r2SCAN run on GaAlB3N5 [R3m], 20 GPa finished: lowest zone-center optical phonon frequency (negative if imaginary) = 122.0 1/cm, mean κ_lat (T = 300 K) = 90.64 W/(m K), in-plane (⊥ c) lattice thermal conductivity at 300 K = 120.7 W/(m K), average κ_L at 300 K (isotopically pure) = 98.67 W/(m K)
r²SCAN+rVV10 run on Ti2W3S4Se6 [P3m1] finished: atomic volume = 20 Å³ per atom
Tersoff (force field) run on wurtzite ZnO [P63mc], -3% biaxial strain in the (10-10) plane, other dimensions held finished: lowest zone-center optical phonon frequency (negative if imaginary) = 146.5 1/cm
HISS run on NiBi2 [C2/m], +2.4% axial strain in the [001] direction finished: atomic volume = 24 Å³ per atom
r2SCAN run on LaLuAg2Cu2Zn6 [Imm2], ε_biax = -0.8% in the (010) plane finished: atomic volume = 17 Å³ per atom
HSE06 run on CdZr3N [Pmmm] finished: computed energy band gap = 0.0 eV
AM05 run on Ga4As2PSb [I-4] finished: hole effective mass (harmonic mean over directions) = 0.074 m_0, alloy formation enthalpy from the I-42m parent compounds Ga4P3Sb and Ga4As3Sb = 4.538 meV per atom
HSE12s run on Na4H4TeSSe2 [Cm] finished: lowest zone-center optical phonon frequency (negative if imaginary) = 39.99 1/cm
PBEsol run on FrRb2Ag3Bi2 [R-3m] (remark: doubtful) finished: average high-frequency dielectric constant = 9.607, directionally averaged long-wavelength refractive index = 3.099
r2SCAN run on SrGa2S4 [I422] finished: computed energy band gap = 3.2 eV; vs expt.: SrGa2S4 (orthorhombic, Fddd): band gap 4.4 eV
PBEsol run on HfCu5Al [P4/mmm] finished: formation energy = 0.1 eV per atom
HSE06 run on Ti2Pt2Ni2InAl [P-4m2], +1% axial strain in the [001] direction (remark: without LO-TO splitting) finished: highest phonon wavenumber at q = 0 (without LO–TO splitting) = 323 1/cm
r2SCAN run on AgCu2Br4 [I-4], constrained to the AgCu2I4 lattice finished: computed energy band gap = 0.0 eV
OFR2 run on Cd3ZnS2Te2 [Pmm2] finished: hole effective mass (harmonic mean over directions) = 0.234 m_0
SCAN run on CsRbGeBr2Cl2 [I4mm] finished: computed energy band gap = 1.4 eV
PBEsol run on HfCu4Ga [F-43m] finished: Drude plasma energy ħω_p averaged over directions = 4.098 eV, orientation-averaged ρλ product = 11.70 10⁻¹⁶ Ω m², Poisson's ratio (Hill) = 0.428
PBEsol+DMFT run on LaCoP [I4_1md] finished: highest long-lived on-site d-electron moment in the paramagnetic (PM) phase = 0.357 Bohr magnetons, instantaneous d-shell moment (maximum over sites) = 1.456 Bohr magnetons, mass enhancement m*/m = 1.468
PBEsol run on Cu3BiS4 [I-42m] finished: atomic volume = 20 Å³ per atom
r2SCAN run on Ba2TiGeO6 [Fm-3m] (remark: doubtful) finished: hole effective mass (harmonic mean over directions) = 1.133 m_0
HSE06+D3(BJ) run on As2OS2 [P1] finished: computed energy band gap = 1.7 eV
LDA run on Al4C2SSe [I-4] finished: CBM effective mass = 0.31 m_0
optPBE-vdW run on Bi2Se2IBr [Pm] finished: atomic volume = 36 Å³ per atom
MACE-MPA-0 (machine-learned potential) run on KRb3Pd2H4 [Amm2], uniaxial ε_[010] = -2.4%, ε_⊥ = 0 finished: strain energy = 1.610 meV per atom, axial stress under uniaxial loading (tensile positive) = -0.980 GPa
HSE06 run on MoPt2 [Immm], +1.6% biaxial strain in the (100) plane (remark: without LO-TO splitting) finished: highest phonon wavenumber at q = 0 (without LO–TO splitting) = 172 1/cm
LDA run on Hg4SSeTe2 [P3m1] finished: atomic volume = 30 Å³ per atom
r²SCAN+rVV10 run on 2H-VTe2 finished: lattice parameter a = 3.640 Å, volumetric mass density = 6.541 g/cm3, avg. NN distance r_NN = 2.711 Å
PET-OMat-S (machine-learned potential) run on Hf6NiSb2 [P-62m], on the lattice of Hf6NiGa2 finished: lowest zone-center optical phonon frequency (negative if imaginary) = 70.21 1/cm
HSE06 run on BeZnSi2As4 [I-42m] finished: CBM effective mass = 0.17 m_0
PBEsol run on MnPt5 [Cmmm], ε_biax = -2% in the (010) plane finished: net magnetization = 0.7 μB per atom
PBEsol run on Mo3Rh2Co [P-6m2], 2 GPa finished: lowest zone-center optical phonon frequency (negative if imaginary) = 75.31 1/cm
PBEsol run on Li3Te2 [P4mm] (remark: without LO-TO splitting) finished: highest phonon wavenumber at q = 0 (without LO–TO splitting) = 386 1/cm
GAM run on In2Al2AsSb3 [R3m], on the lattice of In2Al2PSb3 finished: computed energy band gap = 0.0 eV